(111)-oriented bixbyite In2O3 hydroxylated to 3.4 bridging OH per nm² and then covered with 2.3 adsorbed HCl per nm², surface area of 1.78 nm² per cell; HSE06//r2SCAN+rVV10 (remark: a rebuilt layer, which a real surface needn't reach); E_vac(modified) − E_vac(unmodified), each relative to the potential deep in the slab: 1.11 eV
hydroxylated m-HfO2(001) [7.6 bridging OH nm⁻², 0.9 OH nm⁻² → Cl], surface area of 1.05 nm² per cell; r2SCAN+rVV10; E_vac(modified) − E_vac(unmodified), each relative to the potential deep in the slab: 0.34 eV
initially bare rutile TiO2(110) surface at HF coverage of 0.9 nm⁻², surface area of 1.15 nm² per cell; HSE06//r2SCAN+rVV10 (remark: sensitive to the slab's thickness); E_vac(modified) − E_vac(unmodified), each relative to the potential deep in the slab: 0.02 eV
H-adsorbed InP(110) (θ = 4.1 H/nm², initially adsorbate-free surface), surface area of 1.47 nm² per cell; rev-vdW-DF2//r2SCAN+rVV10 (remark: r2SCAN+rVV10 missed its lab check on level shifts); E_vac(modified) − E_vac(unmodified), each relative to the potential deep in the slab: -0.12 eV
initially bare Si(100), with buckled dimers (p(2×2)), after adsorbing 6.8 Cl per nm², 1.18 nm² cell; r2SCAN+rVV10 (remark: this method missed its lab check on level shifts); E_vac(modified) − E_vac(unmodified), each relative to the potential deep in the slab: 0.66 eV
rearranged model of F-containing a-SiO2 with O replaced at an areal density of 1.4 nm⁻² by 2 F per O, surface area of 1.45 nm² per cell; r2SCAN+rVV10 (remark: one patch of a glass that a learned potential made); E_vac(modified) − E_vac(unmodified), each relative to the potential deep in the slab: 0.02 eV
Cl-terminated Si0.5Ge0.5(100)-(2×1) (one Cl per dimer atom) after adsorption of 6.5 O atoms/nm², surface area of 1.23 nm² per cell; r2SCAN+rVV10 (remark: a rebuilt layer, which a real surface needn't reach; one random arrangement of the alloy; this method missed its lab check on level shifts); E_vac(modified) − E_vac(unmodified), each relative to the potential deep in the slab: -0.19 eV
MoS2 monolayer with Cl on 11.5 S sites per nm², surface area of 1.40 nm² per cell; rev-vdW-DF2//r2SCAN+rVV10; E_vac(modified) − E_vac(unmodified), each relative to the potential deep in the slab: -1.16 eV
a rearranged form of fluorinated β-Ga2O3(010), with terminal F and bridging F, after adsorbing 0.7 HF per nm², 1.37 nm² cell; RPBE//r2SCAN+rVV10 (remark: a rebuilt layer, which a real surface needn't reach); E_vac(modified) − E_vac(unmodified), each relative to the potential deep in the slab: -0.06 eV
initially bare amorphous Al2O3, after adsorbing 5.4 HCl per nm², 1.11 nm² cell; RPBE//r2SCAN+rVV10 (remark: a rebuilt layer, which a real surface needn't reach; one patch of a glass that a learned potential made); E_vac(modified) − E_vac(unmodified), each relative to the potential deep in the slab: 1.36 eV
initially bare NiO(100), after replacing 5.8 O per nm² by 2 Cl each, surface area of 1.38 nm² per cell; RPBE//r2SCAN+rVV10 (remark: a rebuilt layer, which a real surface needn't reach); E_vac(modified) − E_vac(unmodified), each relative to the potential deep in the slab: 1.50 eV
Cl-substituted rutile SnO2(110) (initially bare, 0.8 O/nm² replaced, 2 Cl per O), surface area of 1.29 nm² per cell; r2SCAN+rVV10 (remark: sensitive to the slab's thickness); E_vac(modified) − E_vac(unmodified), each relative to the potential deep in the slab: 0.18 eV
hydroxylated monoclinic ZrO2(-111), with 4.5 bridging OH per nm², after replacing 1.5 OH per nm² by Cl, 1.33 nm² cell; HSE06//r2SCAN+rVV10; E_vac(modified) − E_vac(unmodified), each relative to the potential deep in the slab: 0.58 eV
otherwise bare amorphous InGaZnO4 slab carrying 12.0 adsorbed HCl per nm², surface area of 1.16 nm² per cell; RPBE//r2SCAN+rVV10 (remark: a rebuilt layer, which a real surface needn't reach; one patch of a glass that a learned potential made); E_vac(modified) − E_vac(unmodified), each relative to the potential deep in the slab: 0.51 eV
AlN(10-10), with one OH on each top Al and one H on each top N, after adsorbing 1.1 HF per nm², surface area of 0.93 nm² per cell; HSE06//r2SCAN+rVV10 (remark: a rebuilt layer, which a real surface needn't reach; the starting surface has a lower form); E_vac(modified) − E_vac(unmodified), each relative to the potential deep in the slab: -0.87 eV
initially bare MgO(100), after replacing 0.7 O per nm² by 2 Cl each, 1.41 nm² cell; r2SCAN+rVV10; E_vac(modified) − E_vac(unmodified), each relative to the potential deep in the slab: 1.07 eV
O adsorbed on clean Ge(100)-p(2×2) with tilted dimers, 9.4 atoms/nm², surface area of 1.28 nm² per cell; RPBE//r2SCAN+rVV10 (remark: a rebuilt layer, which a real surface needn't reach; r2SCAN+rVV10 missed its lab check on level shifts); E_vac(modified) − E_vac(unmodified), each relative to the potential deep in the slab: 0.62 eV
NH2/NH-terminated a-Si3N4 with 6.9 HCl/nm² adsorbed (rearranged structure), surface area of 1.16 nm² per cell; r2SCAN+rVV10 (remark: a rebuilt layer, which a real surface needn't reach; one patch of a glass that a learned potential made); E_vac(modified) − E_vac(unmodified), each relative to the potential deep in the slab: 0.77 eV
H-covered diamond(100) at 11.9 H atoms/nm², starting from the clean (2×1) symmetric-dimer surface, surface area of 1.01 nm² per cell; RPBE//r2SCAN+rVV10 (remark: r2SCAN+rVV10 missed its lab check on level shifts; r2SCAN+rVV10's magnetism here may be an artefact); E_vac(modified) − E_vac(unmodified), each relative to the potential deep in the slab: -2.04 eV
initially bare wurtzite ZnO(10-10), after replacing 1.5 O per nm² by S, 1.34 nm² cell; HSE06//r2SCAN+rVV10; E_vac(modified) − E_vac(unmodified), each relative to the potential deep in the slab: 0.26 eV
initially bare GaN(10-10), after adsorbing 2.0 F per nm², 0.99 nm² cell; rev-vdW-DF2//r2SCAN+rVV10; E_vac(modified) − E_vac(unmodified), each relative to the potential deep in the slab: 1.27 eV